Calculated properties

formula & symmetry & system & theory & remark & ΔE_f [eV] \\
\hline
manganese(II) tungstate & Cmcm & neutral W vacancy, 36-atom cell, chemical potentials of the pure elements & r2SCAN+rVV10 & not the ground state & 9.61 \\
Pt5TlAs & P4/mmm & neutral As vacancy, 28-atom cell, chemical potentials of the pure elements & LAK & doubtful: it includes the strain energy of another functional's geometry & 2.12 \\
Li7NbO6 & R3 & neutral Li vacancy (site 3 of 3), 28-atom cell, from the pure elements & PET-OMat-S+D3(BJ) (machine-learned potential) & - & 4.30 \\
Sr2Sb2O2S3 & C2/m & neutral native Sb interstitial, 27-atom cell, chemical potentials of the pure elements & r2SCAN & - & 3.35 \\
TaW2MoSe8 & P-6m2 & neutral Mo antisite on the W site, 36-atom cell, chemical potentials of the pure elements & r2SCAN+rVV10 & - & -0.45 \\
CaYRhPd & F-43m & neutral Pd vacancy, 32-atom cell, chemical potentials of the pure elements & PBEsol & - & 1.35 \\
HfSn3S7Se & R3m & neutral S vacancy (site 2 of 3), 24-atom cell, chemical potentials of the pure elements & r2SCAN & - & 1.59 \\
Sr3Ga3N5 & P-1 & neutral Ga vacancy (site 1 of 3), 44-atom cell, chemical potentials of the pure elements & PBEsol & - & 5.44 \\
PtNi2Ga & I-4m2 & neutral Ga-on-Pt antisite, 32-atom cell, from the pure elements & vdW-DF & doubtful: it includes the strain energy of another functional's geometry & 0.14 \\
Co3Cu2 & Cm & neutral Co vacancy (site 5 of 6), 30-atom supercell, Cu-rich conditions & r2SCAN & - & 1.45 \\
BaRh2P2 & I4/mmm & neutral Ba vacancy, 25-atom cell, chemical potentials of the pure elements & LDA & - & 3.15 \\
TiTaMo2 & P4/mmm & neutral Ta vacancy, 32-atom cell, chemical potentials of the pure elements & HSE06 & doubtful: it includes the strain energy of another functional's geometry & 3.48 \\
Ca2Pt3PdGe4 & P-4m2 & neutral Ca vacancy, 30-atom cell, from the pure elements & r2SCAN+D3(BJ)+SOC & doubtful: it includes the strain energy of another functional's geometry & 4.03 \\
YNiBi & I-4m2 & neutral Y antisite on the Bi site, referenced to the elemental phases, 24 atoms per supercell, biaxial ε_∥ = +2% in (001) & PBEsol & - & 2.94 \\
PdAg3 & Pmmn & neutral Ag vacancy (site 1 of 2), 32-atom supercell, Pd-rich conditions & r2SCAN & - & 1.02 \\
Ta2MoN3 & P-6m2 & neutral N vacancy (next to 6 Ta), 24-atom cell, from the pure elements & HSE06 & doubtful: it includes the strain energy of another functional's geometry & 4.45 \\
Sc3IrGa5 & P31m & neutral Ga vacancy (12-fold site), 27-atom cell, from the pure elements & PBEsol & - & 2.60 \\
Na2BiInSe4 & P2/m & neutral Na-on-In antisite, 32-atom cell, from the pure elements & SevenNet-0 (machine-learned potential) & - & -0.17 \\
scandium trifluoride & R-3c & neutral interstitial H, 32-atom supercell, Sc-rich conditions & HSE06 & doubtful: it includes the strain energy of another functional's geometry & 2.37 \\
Ga2SSe2 & I4_1md & neutral S vacancy, 30-atom cell, chemical potentials of the pure elements & PBEsol & - & 2.29 \\
Cd7HgS4Se4 & P1 & neutral Cd vacancy (site 2 of 7), 32-atom cell, from the pure elements & r2SCAN & - & 4.24 \\
Sr2PdZn & R3m & neutral Pd antisite on the Zn site, 28-atom cell, chemical potentials of the pure elements & LDA & doubtful: it includes the strain energy of another functional's geometry & -0.63 \\
Ba3SrPt3 & R-3 & neutral Sr vacancy, 28-atom cell, chemical potentials of the pure elements & r2SCAN & - & 2.10 \\
Pt6AuGa & P4/mmm & neutral Ga vacancy, 32-atom cell, chemical potentials of the pure elements & r2SCAN & - & 2.35 \\
Cd3SSe2 & P3m1 & neutral Se vacancy (site 1 of 4), 36-atom cell, chemical potentials of the pure elements & LDA & doubtful: it includes the strain energy of another functional's geometry & 3.35 \\
ordered Hf0.2Zr0.8C & C2/m & neutral C vacancy (site 1 of 3), 30-atom cell, chemical potentials of the pure elements & HSE06 & doubtful: it includes the strain energy of another functional's geometry & 0.68 \\
Hf5AlSn2 & C2/c & neutral Sn vacancy, 32-atom cell, chemical potentials of the pure elements & PET-OMAD-S (machine-learned potential) & - & 3.16 \\
Hf2TaSe3Te3 & P3m1 & neutral Se antisite on the Te site (site 3 of 3), 36-atom cell, chemical potentials of the pure elements & LDA & doubtful: it includes the strain energy of another functional's geometry & -0.76 \\
Hf3Mn8Al & P3m1 & neutral Hf vacancy (next to 4 Hf and 12 Mn), 36-atom cell, chemical potentials of the pure elements & PBEsol & - & 3.87 \\
Pt3Cu2Al3 & P4mm & neutral Cu antisite on the Al site (next to 6 Al, 4 Cu and 2 Pt), 32-atom cell, chemical potentials of the pure elements & r2SCAN+SOC & doubtful: it includes the strain energy of another functional's geometry & 0.23 \\
zinc aluminum selenide & P-42m & neutral native Se interstitial, 56-atom cell, chemical potentials of the pure elements & SG4 & doubtful: it includes the strain energy of another functional's geometry & 1.62 \\
Mg2Si & P-62m & neutral Si interstitial, 54-atom cell, Mg-rich & r2SCAN & - & -0.40 \\